Calculated properties

Ni4Co8PdPt3 [P3m1] was studied in GGA-PBEsol, where its mean atomic volume equals 11.8 A^3/atom.

BaCuGa3 [I4mm] was studied in GGA-PBEsol, where its enthalpy of formation equals -0.38 eV per atom.

Within HISS, the (100) face of LaBS3 [P2_1/m] (20.1 Å slab) is found to have an electron affinity χ of 3.59 eV.

Within SOGGA, zirconium substituting for tantalum (Zr_Ta) in Na2LiTaS4 [P-42m] (on 1 of 4 sublattice sites) is found to have an energy of substitution of 1.02 eV.

The (110) surface of TiFe2Si [Fm-3m] (8.0 Å film) was studied in HSE, where its vacuum work function equals 4.19 eV.

Within r2SCAN+SOC, the neutral titanium vacancy (V_Ti) in TiIr2Cu [P4/mmm] (pure-element reservoirs, 32-atom supercell) is found to have a defect formation energy of 4.58 eV.

Within GGA-PBEsol, the (101) face of Sc3Pt2In [P4/mmm] (6.3 Å slab) is found to have a vacuum work function of 3.94 eV.

UCuGa [P63/mmc] was studied in LDA, where its net magnetization equals 0.77 μB per atom.

Copper substituting for iridium (Cu_Ir) in Sc3Ir3Ge2Si [P31m] (on 1 of 9 sublattice sites) was studied in HSE, where its D(E) averaged from about 0.4 eV below to about 0.4 eV above E_F equals 0.253 states/eV per atom.

Within HSE, the (001) surface of TiV5W6 [Immm] (13.0 Å film) is found to have a vacuum work function of 5.03 eV.

The neutral calcium vacancy (V_Ca) (16-fold site) in Ca3Pt7Al2 [C2/m] (cell size N_atoms = 36) was studied in r2SCAN+SOC (remark: doubtful: a label or description may not fit the structure that was computed), where its D(E) averaged from about 0.4 eV below to about 0.4 eV above E_F equals 0.437 states/eV per atom.

Oxygen substituting for nitrogen (O_N) in MgTi4InN2 [P-6m2] (on 1 of 8 sublattice sites) was studied in r2SCAN+SOC, where its D(E) averaged from about 0.4 eV below to about 0.4 eV above E_F equals 0.549 states/eV per atom.

Within GGA-PBEsol, the (11-20) face of ordered Sc0.25In0.25Al0.5N [P3m1] (5.0 Å slab) is found to have an electron affinity χ of 3.62 eV.

Within r2SCAN+rVV10, neutral antisite copper on the titanium sublattice (Cu_Ti) (next to 4 Cu and 8 Ti) in Ti3Cu [P4/mmm] (cell size N_atoms = 32) (remark: doubtful: the average over energy may be far from the value at the Fermi level itself, and can even change the other way) is found to have a D(E) averaged from about 0.4 eV below to about 0.4 eV above E_F of 0.973 states/eV per atom.

Within HSE, a neutral Fe vacancy in Na2NiFeF7 [Imma] (44-atom cell) (remark: not the ground state; doubtful: the run may have ended in a false, metastable or unconverged electronic or spin state) is found to have a calculated width of the largest electronic gap close to E_F of 1.157 eV and a calculated energy of the lowest unoccupied state relative to the highest occupied state of 0.000 eV.

Within HSE, a (110) slab of magnesium acetylide (roughly 14 Å in thickness, outermost C sites occupied by Ge) is found to have a calculated band gap of 2.32 eV.

A neutral germanium self-interstitial (Ge_i) in GeFCl [P1] (cell size N_atoms = 36) was studied in r2SCANh, where its calculated width of the largest electronic gap close to E_F equals 2.378 eV and its calculated energy of the lowest unoccupied state relative to the highest occupied state equals 2.378 eV.

A neutral Ge-on-Sc antisite (next to 6 Ga and 1 Ge) in Sc4Ga3Ge [Pmm2] (32-atom cell, from the pure elements) was studied in r²SCAN, where its defect formation energy equals 2.59 eV.

Within r²SCAN, cesium tetrafluoroarsenate(III) [C2] (remark: doubtful) is found to have a hole effective mass (harmonic mean over directions) of 5.824 m_e.

Experiment gives AuAl (phase not stated) a band gap of 0 eV (metallic, no gap). Within HSE, AuAl [P4/nmm] is found to have a calculated band gap of 0.00 eV.

Nitrogen substituting for oxygen (N_O) in calcium zirconate [R-3] (on 1 of 18 sublattice sites) was studied in r²SCAN, where its total spin magnetic moment of the cell equals 1 μB and its highest spin moment of any atom equals 0.709 μB.

Within r²SCAN, titanium substituting for scandium (Ti_Sc) (site 2 of 2) in Sc2CdSnO6 [R3] (on 1 of 8 sublattice sites) is found to have a total spin magnetic moment of the cell of 0.926 μB and a highest spin moment of any atom of 0.692 μB.

The (001) face of NaRhF6 [Fm-3m] (4.2 Å slab) was studied in r2SCAN+rVV10, where its calculated band gap equals 0.40 eV.

Within GGA-PBEsol, cadmium substituting for boron (Cd_B) in boron nitride [F-43m] (on 1 of 27 sublattice sites) is found to have an energy of substitution of 12.27 eV.

Within r2SCAN+SOC, the (110) face of ScZr4Cu [P4/mmm] (8.9 Å slab) (remark: doubtful: it includes the strain energy of another functional's geometry) is found to have a surface formation energy of 1.55 J/m^2.

Within PBEsol+D3, neutral antisite selenium on the copper sublattice (Se_Cu) in a sheet of CuBiSeTe (cell size N_atoms = 32) (remark: doubtful: the moment doesn't fit the electron count, so bands are partly filled on this k-mesh) is found to have a total spin magnetic moment of the cell of 0.821 μB and a highest spin moment of any atom of 0.068 μB.

Lithium substituting for nickel (Li_Ni) in CdNiC2O6 [R-3] (on 1 of 7 sublattice sites) was studied in GGA-PBEsol, where its total spin magnetic moment of the cell equals 11 μB and its highest spin moment of any atom equals 1.491 μB.

Within HSE, the (10-10) face of La3RhAl3Ge2 [P-62m] (12.5 Å slab) is found to have a D(E) averaged from about 0.2 eV below to about 0.2 eV above E_F of 0.394 states/eV per atom.

Within GGA-PBEsol, BaRhSbO6 [P312] is found to have a highest spin moment of any atom of 0.914 μB.

Within r²SCAN, the neutral oxygen vacancy (Vac_O) (site 3 of 3) in VAl4O7 [Cmcm] (cell size N_atoms = 24) is found to have a total spin magnetic moment of the cell of 6 μB and a highest spin moment of any atom of 2.419 μB.

The (101) face of KRh2As2 [I4/mmm] (11.4 Å slab) was studied in HSE, where its D(E) averaged from about 0.2 eV below to about 0.2 eV above E_F equals 0.331 states/eV per atom.

La2SnSe5 [Pbam] was studied in MACE-MPA-0 (machine-learned potential) (remark: without LO-TO splitting), where its ω_max(Γ) equals 179 1/cm.